Q: What does rev-vdW-DF2//r2SCAN+rVV10 give for SiH3(NSi2H6) adsorbed on a full inhibitor layer of (dimethylamino)trimethylsilane (bound by SiMe3(NMe2) → SiC5H14N* + ½ H2; 2.0 per nm²) on clean W(110) surface (A = 1.48 nm² per cell) (remark: not checked against measurements; the inhibitors move aside, over an unknown barrier)?
A: The molecular adsorption energy (negative if bound) is -2.44 eV.

Task: estimate the ωB97M-V//ωB97X-D3(BJ) result for gaseous Cu(OAc) (name: (acetato)copper).
Answer: change in the cation's energy on relaxing from the neutral's geometry -0.41 eV and change in the anion's energy on relaxing from the neutral's geometry (the anion is rearranged) -0.26 eV

Task: estimate the r2SCAN+rVV10//rev-vdW-DF2 result for CH adsorbed on the Al/Sc termination of Al3Sc(111) (remark: the same calculation in rev-vdW-DF2 missed its lab check).
Answer: formation energy (against CH4(g) and H2(g)) 1.31 eV

Task: estimate the r²SCAN result for an ordered alloy with titanium at a site fraction x = 1/16 on the silicon sublattice of Si (Fd-3m, #227) (charge-neutral Si15Ti cell with F-43m symmetry, under [111] uniaxial tensile stress, remaining stresses zero).
Answer: distance between the Si-Si neighbours that the load stretches most (at 0% tensile strain) 2.376 Å, distance between the Si-Si neighbours that the load stretches most (at 1% tensile strain) 2.391 Å, distance between the Si-Si neighbours that the load stretches most (at 2.5% tensile strain) 2.416 Å, distance between the Si-Si neighbours that the load stretches most (at 5% tensile strain) 2.460 Å, distance between the Si-Si neighbours that the load stretches most (at 7.5% tensile strain) 2.512 Å and distance between the Si-Si neighbours that the load stretches most (at 10% tensile strain) 2.571 Å

Task: estimate the PBEsol on HSE06 geometries result for fluorine replacing oxygen in hafnon (HfSiO4) (charge 0, spin 1/2, about Cs symmetry, nucleus: Hf with 8 O at 2.11 to 2.26 Å, 4.82 Å from the atom with the most spin) (remark: this charge is never the stable one).
Answer: net spin on the atom (in its Voronoi cell) 0.015 electrons

Task: estimate the rev-vdW-DF2 result for clean TiN(100) with adsorbed H2O (molecular adsorption, coverage 0.86 nm⁻²) (remark: the same calculation in r2SCAN+rVV10 missed its lab check).
Answer: adsorption energy (negative if bound) -0.61 eV

Q: What does RPBE//rev-vdW-DF2 give for the surface reaction HCO* → CO* + H* on the Ni-terminated δ-Ni2Si(100) surface (axes b < a < c) (remark: not checked against measurements)?
A: The reaction energy (each species adsorbed separately) is -0.96 eV.

Task: estimate the r2SCAN+rVV10 result for a vacancy on an inner site of N in free-standing monolayer WSi2N4.
Answer: most stable charge with Fermi level in mid gap 0.00 e

Q: What does optB88-vdW//rev-vdW-DF2 give for Si(CH3)2(OH)* dissociation into Si(CH3)2* and OH* on Mo(110) (remark: not checked against measurements)?
A: The reaction energy (each species adsorbed separately) is -0.15 eV.

Task: estimate the r2SCAN on r2SCAN+rVV10 geometries result for a surface O atom (bonded to 2 Zr, and to Si of the adsorbate; 0.2 Å above the adsorbate-free surface's top heavy atom) beside reacted SiCl4 (split into Cl3Si (on O and Zr) and Cl (on Zr)) on bare monoclinic ZrO2(-111) (coverage 0.75 per nm²) (remark: other products may be lower).
Answer: Bader charge of O (ground state) -1.52 e and Bader charge of O (with the core hole, counting its charge) -0.89 e

Task: estimate the HSE06 ΔSCF on r2SCAN+rVV10 geometries result for a C atom (bonded to 2 H, C and Al; C-C 1.54 Å, C-Al 2.01 Å) of intact adsorbed AlEt3 on hydroxylated (-111) face of monoclinic-phase HfO2 bearing 2.3 terminal and 2.3 bridging OH groups per square nanometer (adsorbate coverage of 0.76 per nm²) (remark: not checked against measurements; a bond of the surface opens).
Answer: core-level C 1s binding-energy shift (relative to C bonded to 2 H, C and Al in gaseous AlEt3) -1.22 eV

Task: estimate the r2SCAN+rVV10 result for an inhibitor layer of 1-hexyne (bound by BuCCH + H* → C6H11*) on a-Al2O3 with a surface OH coverage of 7.2 per nm² (A = 1.11 nm² per cell) (remark: this method missed its lab check on layers' densities and losses; one patch of a glass that a learned potential made; sensitive to the site; the slab has a lower form; this layer may not form).
Answer: reaction energy per added molecule (from 0 to 0.9 per nm²) -2.13 eV, reaction energy per added molecule (from 0.9 to 1.8 per nm²) -2.06 eV, reaction energy per added molecule (from 1.8 to 2.7 per nm²) -1.82 eV, reaction energy per added molecule (from 2.7 to 3.6 per nm²) -1.77 eV and reaction energy per added molecule (from 3.6 to 4.5 per nm²) -1.34 eV

Q: What does r2SCAN+rVV10 give for the reaction MoF6 → MoF5* + F* at a full inhibitor layer of ethanol (bound by EtOH + OH* → C2H5O* + H2O; 3.4 per nm²) on a-SiO2 with a surface OH coverage of 4.1 per nm² (A = 1.45 nm² per cell) (remark: one patch of a glass that a learned potential made; the slab has a lower form)?
A: The reacting Mo-O distance at the transition state is 2.23 Å, the reacting F-Si distance at the transition state is 2.07 Å, the reacting Mo-F distance at the transition state is 1.97 Å and the reacting O-Si distance at the transition state is 1.75 Å.

Q: What does rev-vdW-DF2 give for a layer of adsorbed SiF on Si-terminated TiSi(210) (lattice parameters b < c < a) (in-plane cell area 0.97 nm²) (remark: not checked against measurements; lies above a mixture of thinner and denser layers in rev-vdW-DF2)?
A: The mean formation energy per adsorbate (4.1 per nm², against HF(g), SiH4(g) and H2(g)) is -1.48 eV.

Q: What does r²SCAN give for a Ga atom (with a share of the trapped electrons; neighbours O at 1.85 and 1.86 Å; nearest metal In at 2.90 Å; 2.86 Å from the defect) at an O vacancy holding one H (charge -1; as H on metal; the missing O was bonded to 3 In; nearest metals In at 2.1 Å, In at 2.2 Å, In at 2.4 Å, Ga at 2.9 Å and In at 3.5 Å) in amorphous InGaZnO_x (In/Ga/Zn molar ratio 10/1/1) (remark: a learned potential made the glass; it may ionize in a larger cell; metals trap two of the electrons, and in HSE06 such forms are almost never as stable as charge +1; includes a lasting rearrangement of the glass)?
A: The gain of s electrons in the atom's sphere (relative to the same atom without the defect) is 0.24.

Task: estimate the spin-polarized r2SCAN+rVV10 on geometries relaxed without spin result for a short-circuited SrRuO3/BaTiO3/SrRuO3 (001) capacitor with a tetragonal P4mm film and RuO2-terminated electrodes (ferroelectric thickness 17 cation layers, BaO terminal planes, -2% strain along both in-plane axes, cubic perovskite SrRuO3 contacts strained to match the film, ideally abrupt interfaces, one domain) (remark: the same calculation in HSE06 missed its lab check; sensitive to spin; carriers spilled into the film in r2SCAN+rVV10, so barriers and fields reflect a pinned band edge, not the interface).
Answer: electron barrier (interface that the polarization points away from) 1.21 eV, electron barrier (interface that the polarization points toward) 0.06 eV, hole barrier (interface that the polarization points away from) 1.05 eV and hole barrier (interface that the polarization points toward) 2.21 eV

Task: estimate the GGA-PBEsol result for diffusion of the W self-interstitial along the (211) twin boundary in C11b WSi2 (remark: not checked against measurements; the defect's lowest form includes an antisite, and might come apart).
Answer: segregation energy from the same defect in bulk WSi2 (negative if bound) -5.89 eV

Q: What does LAK on r2SCAN geometries give for an O atom (of a hydroxyl; neighbours Ga at 1.84 Å (which has 4 O), In at 2.12 Å (5 O); H at 1.004 Å; 1.0 Å from the defect) at interstitial H (charge +1; as a hydroxyl; nearest metals Ga at 2.4 Å, In at 2.6 Å, Zn at 2.7 Å, Zn at 2.7 Å and Ga at 2.9 Å) in a-InGaZnO4 (cooling rate 3 K/ps) (remark: such values missed their lab check; a learned potential made the glass; the sign means little, as η is near 1)?
A: The quadrupole coupling C_Q of ¹⁷O is 5.26 MHz and the field-gradient asymmetry η is 0.91.

Task: estimate the r²SCAN result for an O atom (bonded to 2 In, 1 Ga and 1 Zn; 2.39 Å from the defect) at an O vacancy holding one H (charge +1; as H on metal; the missing O was bonded to 1 In, 1 Ga and 1 Zn; nearest metals Ga at 1.6 Å, In at 2.1 Å, Zn at 2.4 Å, Zn at 3.2 Å and Zn at 3.3 Å) in amorphous In-Ga-Zn oxide (In:Ga:Zn = 1:1:2) (remark: not checked against measurements; a learned potential made the glass; without the cell's charged background, about 0.2 eV higher per unit of positive charge; with the core hole its sign may differ).
Answer: initial-state O 1s binding-energy shift (relative to its element's mean in the defect-free film) -0.20 eV and initial-state O 1s binding-energy shift (relative to the same atom without the defect) 0.51 eV

Q: What does r²SCAN give for a pair made of aluminum replacing tin and antimony replacing tin in rutile SnO2 (charge state 0)?
A: The Bader charge of O (mean over 2 atoms 1.2 Å from the defect's centre) is -1.34 e, the Bader charge of O (mean over 2 atoms 2.5 Å from the defect's centre) is -1.36 e, the Bader charge of O (mean over 2 atoms 2.6 Å from the defect's centre) is -1.28 e, the Bader charge of O (mean over 2 atoms 3.3 Å from the defect's centre) is -1.37 e, the Bader charge of O (mean over 2 atoms 3.4 Å from the defect's centre) is -1.27 e and the Bader charge of O (mean over 2 atoms 4.0 Å from the defect's centre) is -1.29 e.

Task: estimate the a collision-limit estimate on CCSD(T)//PBE0-D3(BJ) result for the gas-phase reaction SnMe3(SiMe3) → SnMe3 + SiMe3 (remark: not checked against measurements).
Answer: log10 of an upper bound on the high-pressure rate constant in s⁻¹ (200 °C) -12.9, log10 of an upper bound on the high-pressure rate constant in s⁻¹ (300 °C) -7.4 and log10 of an upper bound on the high-pressure rate constant in s⁻¹ (400 °C) -3.5

Task: estimate the GGA-PBEsol result for the band of the Hf-O stretch of O bonded to Hf and three Mg (mixed with the skeletal bend at Mg bonded to six O; bend of OH bonded to three Mg; one mode per cell) at the reacting site after the step O-H* + HfCl4 → O-HfCl3* + HCl on hydroxylated MgO(111), with 13.1 bridging OH per nm² (in-plane cell area of 0.9 nm²) (remark: such values missed their lab check in r2SCAN+rVV10; the product may have lower forms).
Answer: harmonic wavenumber 705 cm-1

Q: What does ωB97X-D3(BJ) give for gaseous Ga(O2CH)2⁻ (singlet, rearranged, anion of: bis(formato)gallium)?
A: The zero-point energy is 1.233 eV.

Q: What does CCSD(T)//ωB97X-D3(BJ) give for gaseous GeCl2 (name: germanium dichloride) (remark: not checked against measurements)?
A: The adiabatic ionization energy is 10.16 eV, the vertical electron affinity is 1.19 eV, the adiabatic electron affinity is 1.43 eV and the anion vertical detachment energy is 1.67 eV.

Q: What does ωB97X-D3(BJ) give for the gas-phase abstraction pathway from Cu(dmap)2 + H to Cu(CH3N(CH3)CHCH(CH3)O)(dmap) + H2 (dmap: 1-dimethylamino-2-propoxide)?
A: The Hirshfeld charge on the Cu in the first product is 0.47 e, the H-H distance (new bond in the second product) is 0.76 Å and the H-H Mayer bond order (new bond in the second product) is 1.00.

Q: What does HSE06 + Boltzmann transport with a constant relaxation time give for α-La3Al11 (relaxed using the r2SCAN functional, a the shortest axis and c the longest) (remark: the same calculation in r2SCAN missed its lab check on Hall coefficients for a constant mean free path; the mean Hall coefficient's sign depends on the scattering that is assumed)?
A: The ordinary weak-field Hall coefficient at 295 K (negative if electron-like) (field along a) is -2.79 ×10⁻¹⁰ m³/C, the ordinary weak-field Hall coefficient at 295 K (negative if electron-like) (field along b) is 1.66 ×10⁻¹⁰ m³/C, the ordinary weak-field Hall coefficient at 295 K (negative if electron-like) (field along c) is 1.46 ×10⁻¹⁰ m³/C and the ordinary weak-field Hall coefficient at 295 K (negative if electron-like) (averaged over directions) is 0.111 ×10⁻¹⁰ m³/C.

Q: What does optB88-vdW//rev-vdW-DF2 give for the reaction Ni(CH2CHCH2)(Cp)* → Ni(cyclo[CCHCHCHCH])(CH2CHCH2)* + H* on Al/Ni-terminated NiAl(110) precovered with 2.1 CH2CHCH2 per nm² (in-plane cell area 0.94 nm²) (remark: the same calculation in rev-vdW-DF2 missed its lab check on clean surfaces' barriers)?
A: The activation barrier from the adsorbed reactant is 1.28 eV, the energy of the transition state relative to the gas-phase reactant is 0.38 eV and the energy of the transition state less that on the clean surface, both relative to the gas is 0.18 eV.

Q: What does r2SCAN+rVV10 give for a top Mg atom (originally bonded to 5 Cl) carrying 2 OiPr (the surface has 2 Cl fewer) on MgCl2(10-14) (surface area of 1.56 nm² per cell)?
A: The Bader charge of the Mg atom is 1.75 e, the total Bader charge of the ligands is -1.76 e, the outward displacement of the Mg atom is 0.05 Å, the length of the Mg atom's shortest bond to the surface is 2.42 Å and the number of the Mg atom's remaining bonds to the surface is 2.

Task: estimate the HSE result for a Ge dangling bond with two Ge and one Si back-bond near the SiO2/Si0.25Ge0.75(001) interface, the Si0.25Ge0.75 relaxed (z = 0.5 Å into Si0.25Ge0.75, with z = 0 at interface 2) (remark: one site in one model; this method failed its lab check on Si and SiC).
Answer: vertical level above valence band of Si0.25Ge0.75 (charge 0 to -1) 0.56 eV, relaxation energy after the vertical transition (charge 0 to -1) 0.55 eV and mass-weighted displacement ΔQ between the charge states (0/-1) 4.7 amu^½ Å

Q: What does RPBE on rescaled rev-vdW-DF2 geometries give for C substituting for one Pd atom at a depth of 3.9 Å in Pd(100) (C displaced from the lattice site after relaxation) (remark: the same calculation in rev-vdW-DF2 missed its lab check on pure metals)?
A: The substitution energy (C taken from gaseous CH4 minus 2 H2, Pd returned to solid Pd) is 2.52 eV.

Task: estimate the r2SCAN+rVV10 with PBEsol's Born charges and ε∞ result for perovskite (SrTiO3)_4 containing 3 substitutional Ba at Sr positions (lowest arrangement found, (111) film at 0% biaxial strain, space group Pm, pseudocubic axes a ≤ b ≤ c, single domain at 0 K and fixed strain) (remark: this method missed its lab check; for one orientation of the dopants; seems to include a switch that may be irreversible; the cell is polar, so this may be a frozen ferroelectric's response; r2SCAN+rVV10 missed a lab check of how strain shifts anatase's soft mode; omits the quantum motion that keeps real SrTiO3 non-polar).
Answer: polarization induced by 1 MV/cm (normal to the film, in the softer sense) 24.84 μC/cm² and energy density stored at 1 MV/cm (normal to the film, in the softer sense) 4.13 J/cm³

Task: estimate the HSE06 on r2SCAN geometries result for an O atom (bonded to 1 In and 3 Ga; 3.17 Å from the defect) at an O vacancy (charge 0; the missing O was bonded to 3 In and 1 Ga; nearest metals Ga at 1.7 Å, In at 2.0 Å, In at 2.5 Å, In at 2.7 Å and In at 3.2 Å) in amorphous In-Ga-O with In:Ga = 1:1 (remark: such values missed their lab check; a learned potential made the glass; it may ionize in a larger cell).
Answer: quadrupole coupling C_Q of ¹⁷O -2.75 MHz